Computed values

Q: What does vdW-DF2 give for EtCOOH adsorbed on Ru(0001), with a full layer of H in fcc hollows (coverage 0.99 per nm², intact) (remark: not checked against measurements)?
A: The electronic adsorption energy ΔE_ads, exothermic negative is -0.37 eV.